non-polar orthorhombic (Pbcn) HfO2 with Sc on 12.5% of the cation sites and compensating vacancies on 3.12% of the O sites, stress-free, one quasi-random Hf28Sc4O62 cell | HSE06 on r2SCAN+rVV10 geometries (remark: not checked against measurements) | highest filled level relative to the polar Pca21 phase's (aligned at the anions) -0.38 eV | lowest empty level relative to the polar Pca21 phase's (aligned at the anions) -0.30 eV
vacancy-compensated Y-doped HfO2 (monoclinic, P21/c) with 6.25% Y on cation sites and 1.56% vacancies on O sites, fully relaxed, single Hf30Y2O63 SQS | HSE06 on r2SCAN+rVV10 geometries (remark: not checked against measurements) | highest filled level relative to the polar Pca21 phase's (aligned at the anions) 0.02 eV | lowest empty level relative to the polar Pca21 phase's (aligned at the anions) 0.18 eV
antipolar orthorhombic (Pbca) ZrO2 doped with 6.25 cat.% Ge, fully relaxed, single Zr30Ge2O64 SQS | HSE06 on r2SCAN+rVV10 geometries (remark: not checked against measurements) | highest filled level relative to the polar Pca21 phase's (aligned at the anions) 0.12 eV | lowest empty level relative to the polar Pca21 phase's (aligned at the anions) -0.35 eV
non-polar orthorhombic (Pbcn) HfO2 with Zr on 25% of the cation sites, with the dopants filling adjacent cation planes in turn, normal to the polar phase's a axis, stress-free, Hf24Zr8O64 cell | HSE06 on r2SCAN+rVV10 geometries (remark: not checked against measurements) | highest filled level relative to the polar Pca21 phase's (aligned at the anions) -0.41 eV | lowest empty level relative to the polar Pca21 phase's (aligned at the anions) 0.04 eV
vacancy-compensated Er-doped Hf0.5Zr0.5O2 (monoclinic, P21/c) with 6.25% Er on cation sites and 1.56% vacancies on O sites, fully relaxed, single Hf15Zr15Er2O63 SQS | HSE06 on r2SCAN+rVV10 geometries (remark: not checked against measurements; 4f levels left out) | highest filled level relative to the polar Pca21 phase's (aligned at the anions) 0.04 eV | lowest empty level relative to the polar Pca21 phase's (aligned at the anions) 0.37 eV
antipolar Pbca phase of HfO2 with La and Mo substituted on 6.25% and 3.12% of the cation sites, respectively, fully relaxed, single Hf29La2MoO64 SQS | HSE06 on r2SCAN+rVV10 geometries (remark: not checked against measurements) | highest filled level relative to the polar Pca21 phase's (aligned at the anions) -0.03 eV | lowest empty level relative to the polar Pca21 phase's (aligned at the anions) -0.05 eV
6.25 cat.% La + 3.12 cat.% Ti co-doped tetragonal Hf0.5Zr0.5O2 (P42/nmc) with compensating O vacancies on 1.56% of O sites, fully relaxed, single Zr15Hf14La2TiO63 SQS | HSE06 on r2SCAN+rVV10 geometries (remark: not checked against measurements) | highest filled level relative to the polar Pca21 phase's (aligned at the anions) -0.09 eV | lowest empty level relative to the polar Pca21 phase's (aligned at the anions) 0.44 eV
P42/nmc-phase HfO2 whose cation sites are 3.12% Ta and whose anion sites are 1.56% N, fully relaxed, single Hf31TaO63N SQS | HSE06 on r2SCAN+rVV10 geometries (remark: not checked against measurements; the tetragonal cell is distorted, and is tetragonal only on average) | highest filled level relative to the polar Pca21 phase's (aligned at the anions) -0.24 eV | lowest empty level relative to the polar Pca21 phase's (aligned at the anions) 0.14 eV
tetragonal (P42/nmc) Hf0.5Zr0.5O2 with Y on 6.25% of the cation sites, Sc on 6.25% of the cation sites and compensating vacancies on 3.12% of the O sites, stress-free, one quasi-random Hf14Zr14Y2Sc2O62 cell | HSE06 on r2SCAN+rVV10 geometries (remark: not checked against measurements; the polar phase is strongly distorted) | highest filled level relative to the polar Pca21 phase's (aligned at the anions) -0.05 eV | lowest empty level relative to the polar Pca21 phase's (aligned at the anions) 0.17 eV
charge-compensated W-doped monoclinic HfO2 (P21/c) with W on 6.25% of the metal sites and metal vacancies on 3.12% of the metal sites, fully relaxed, single Hf29W2O64 SQS | HSE06 on r2SCAN+rVV10 geometries (remark: not checked against measurements) | highest filled level relative to the polar Pca21 phase's (aligned at the anions) -0.02 eV | lowest empty level relative to the polar Pca21 phase's (aligned at the anions) -0.03 eV
tetragonal (P42/nmc) HfO2 with Al on 12.5% of the cation sites and compensating vacancies on 3.12% of the O sites, with the dopants filling adjacent cation planes in turn, normal to the polar phase's a axis, fully relaxed Hf28Al4O62 supercell | HSE06 on r2SCAN+rVV10 geometries (remark: not checked against measurements; the tetragonal cell is distorted, and is tetragonal only on average) | highest filled level relative to the polar Pca21 phase's (aligned at the anions) -0.06 eV | lowest empty level relative to the polar Pca21 phase's (aligned at the anions) 0.20 eV
La,Ge-codoped m-ZrO2 (P21/c), 6.25% La and 3.12% Ge per cation site, compensating V_O on 1.56% of O sites, fully relaxed, single Zr29La2GeO63 SQS | HSE06 on r2SCAN+rVV10 geometries (remark: not checked against measurements) | highest filled level relative to the polar Pca21 phase's (aligned at the anions) -0.03 eV | lowest empty level relative to the polar Pca21 phase's (aligned at the anions) -0.11 eV
antipolar orthorhombic (Pbca) Hf0.5Zr0.5O2 with Y on 6.25% of the cation sites, compensating vacancies on 1.56% of the O sites and uncompensated vacancies on 1.56% of the O sites, stress-free, one quasi-random Hf15Zr15Y2O62 cell | HSE06 on r2SCAN+rVV10 geometries (remark: not checked against measurements) | highest filled level relative to the polar Pca21 phase's (aligned at the anions) -0.02 eV | lowest empty level relative to the polar Pca21 phase's (aligned at the anions) -0.04 eV
antipolar orthorhombic (Pbca) Hf0.5Zr0.5O2 with Co on 3.12% of the cation sites and compensating vacancies on 1.56% of the O sites, stress-free, one quasi-random Zr16Hf15CoO63 cell | HSE06 on r2SCAN+rVV10 geometries (remark: not checked against measurements) | highest filled level relative to the polar Pca21 phase's (aligned at the anions) -0.06 eV | lowest empty level relative to the polar Pca21 phase's (aligned at the anions) 0.03 eV
tetragonal (P42/nmc) ZrO2 with Y on 12.5% of the cation sites and compensating vacancies on 3.12% of the O sites, with the dopants clustered on neighbouring sites, fully relaxed Zr28Y4O62 supercell | HSE06 on r2SCAN+rVV10 geometries (remark: not checked against measurements; the polar phase is strongly distorted) | highest filled level relative to the polar Pca21 phase's (aligned at the anions) 0.16 eV | lowest empty level relative to the polar Pca21 phase's (aligned at the anions) 0.08 eV
tetragonal (P42/nmc) phase of Hf0.5Zr0.5O2 doped with Dy on 6.25% of cation sites, with 1.56% of the O sites vacant for charge compensation, fully relaxed, single Hf15Zr15Dy2O63 SQS | HSE06 on r2SCAN+rVV10 geometries (remark: not checked against measurements; 4f levels left out) | highest filled level relative to the polar Pca21 phase's (aligned at the anions) -0.10 eV | lowest empty level relative to the polar Pca21 phase's (aligned at the anions) 0.82 eV